Computed values

We ran r²SCAN ΔSCF on r²SCAN+rVV10 geometries on a surface Ge atom (bonded to 3 Ge, and to N of the adsorbate; 0.4 Å below the adsorbate-free surface's top heavy atom) beside the adsorbed product of the step ZrCp(NMe2)3 → Zr(C5H5)(NMe2)2* + NMe2* on unpassivated germanium (100) in the p(2×2) tilted-dimer structure (coverage 0.78 per nm²) (remark: its lab check passed, but had no case like this; a 3p hole stands in for the 3d one; the product may have lower forms) and found that its BE(Ge 3d5/2) relative to E_vac of the surface prior to adsorption (single-line experimental calibration) is 33.79 eV, its EB(Ge 3d5/2) − EB(substrate Ge 3d5/2) is -0.01 eV, its ΔBE_initial(Ge 3d5/2) vs. substrate peak is -0.21 eV and its screening component of the substrate-referenced germanium 3d5/2 binding-energy shift is 0.20 eV.

When a Ge atom (in Cl2Ge; bonded to 2 Cl, and to Ta of the surface) of reacted GeCl4 (split into Cl2Ge (on Ta) and 2 × Cl (on Ta)) on bare cubic TaN(100), distorted (coverage 0.65 per nm²) is calculated with RPBE ΔSCF on r²SCAN+rVV10 geometries (remark: its lab check passed, but had no case like this; the thin slab distorts; the surface is metastable, as it has a lower form; the slab is probably too thin, so it may be 0.4 eV off; a 3p hole stands in for the 3d one; other products may be lower), the binding energy of the Ge 3d5/2 photoemission line (zero at the Fermi level, calibrated using one measured line) is 29.58 eV.